Calculated properties

r2SCAN run on IrPt₃B₂ in C2/m, monoclinic finished: Vzz at the Ir nucleus = -18.7 ×10²¹ V/m², asymmetry parameter η of the Ir EFG tensor = 0.01, size of the Ir NMR quadrupolar coupling CQ = 369 MHz, Ir NQR frequency ν_NQR (highest line) = 184 MHz
HSE06 + SOC run on Bi₃AsSe₃ in P2₁/m, monoclinic, mobile holes (h⁺) finished: maximum power factor per unit relaxation time (PF/τ) for Seebeck magnitudes ≥ 100 μV/K at 600 K = 34 ×10¹⁰ W/(m K² s)
HSE06 + SOC run on LiSrAs in Pnma, orthorhombic, mobile holes (h⁺) finished: maximum power factor per unit relaxation time (PF/τ) for Seebeck magnitudes ≥ 100 μV/K at 900 K = 27 ×10¹⁰ W/(m K² s)
r2SCAN + SOC run on FeRh₃ in Cmmm, orthorhombic finished: orbital magnetic moment of iron with spins along the a axis = 0.068 μ_B, Fe orbital moment for magnetization along the c axis = 0.060 μ_B